Computed values

- zircon-type YAsO4 (space group I41/amd): revTPSS (remark: doubtful: it includes the strain energy of another functional's geometry) formation enthalpy -2.4 eV per atom
- tetragonal AlFe2Ga3Rh6 (space group I4mm, #107): PET-OMat-S (machine-learned potential) atomic volume 14 A^3/atom